{"formula": "(NH4)2Be2NiF8·6H2O", "sg": "P21/c, no. 14", "xc": "r²SCAN+U+rVV10", "formation energy [eV per atom]": -1.54}
{"formula": "intermetallic CaYMgAl", "sg": "P4mm, no. 99", "xc": "r2SCAN", "formation energy [eV per atom]": -0.21}
{"formula": "intermetallic V4Mn3Ni", "sg": "Pmmm, no. 47", "xc": "r2SCAN", "formation energy [eV per atom]": -0.16}
{"formula": "Ba2Ni(OH)6", "sg": "P21/c", "xc": "r²SCAN+U", "formation energy [eV per atom]": -1.74}
{"formula": "RbTlCuI3", "sg": "Cmcm", "xc": "r²SCAN+rVV10", "formation energy [eV per atom]": -0.83}
{"formula": "cesium rubidium potassium hydride Cs3Rb2KH6", "sg": "C2/m, no. 12", "xc": "r²SCAN+rVV10", "formation energy [eV per atom]": -0.28}
{"formula": "intermetallic NiPtCu2", "sg": "C2/m, no. 12", "xc": "r2SCAN", "formation energy [eV per atom]": -0.09}
{"formula": "Y2Sn", "sg": "P-62m", "xc": "r2SCAN", "formation energy [eV per atom]": -0.74}
{"formula": "Y2Fe2Si2C", "sg": "C2/m", "xc": "r2SCAN", "formation energy [eV per atom]": -0.62}
{"formula": "sodium yttrium fluoride NaY3F10", "sg": "Fm-3m, no. 225", "xc": "r2SCAN", "formation energy [eV per atom]": -4.24}
{"formula": "Fr4RbBr5", "sg": "Immm", "xc": "r²SCAN+rVV10", "formation energy [eV per atom]": -1.94}
{"formula": "intermetallic Sc4RhCu2In", "sg": "R-3m, no. 166", "xc": "r2SCAN", "formation energy [eV per atom]": -0.53}